According to DFT (PBEsol), hafnium nickel arsenide (HfNi₂As₂) (space group P3̄m1) has a density of states within about 0.2 eV of the Fermi level of 0.569 states/eV per atom, an elastic constant C11 of 244.2 GPa, an elastic constant C12 of 130.4 GPa, an elastic constant C13 of 105.8 GPa, an elastic constant C33 of 227.3 GPa and an elastic constant C44 of -11.33 GPa. According to r2SCAN meta-GGA, Al₃CuSc₂YGe₂ (space group Amm2) has a density of states within about 0.2 eV of the Fermi level of 0.445 states/eV per atom. At the r2SCAN-L level, the (001) surface of RuNi₄ intermetallic (space group Immm) (film 6.2 angstroms in thickness) shows a density of states within about 0.2 eV of the Fermi level of 1.217 states/eV per atom. According to GAM, the (001) surface of ZrCoGa₂ intermetallic (space group Cmcm) (film 9.5 angstroms in thickness) has a density of states within about 0.2 eV of the Fermi level of 0.588 states/eV per atom. According to DFT (PBEsol), the (001) surface of CuZr₄Se₄S₄ (space group F4̄3m) (film 10.4 angstroms in thickness) has a density of states within about 0.2 eV of the Fermi level of 0.284 states/eV per atom. According to HSE06 hybrid DFT, the (100) surface of strontium palladium indium silicide (SrPd₂InSi) (space group P4/nmm) (film 8.7 angstroms in thickness) has a density of states within about 0.2 eV of the Fermi level of 0.546 states/eV per atom. According to HISS, the (112̄0) surface of InV₄C₂Sb (space group P6̄m2) (film 4.6 angstroms in thickness) has a density of states within about 0.2 eV of the Fermi level of 0.393 states/eV per atom. At the r2SCAN meta-GGA level, a (001) surface slab of Ta₄Mo intermetallic (approximately 8 Å thick, {100} in cubic notation, with zirconium replacing the outermost tantalum) shows a density of states within about 0.2 eV of the Fermi level of 1.127 states/eV per atom.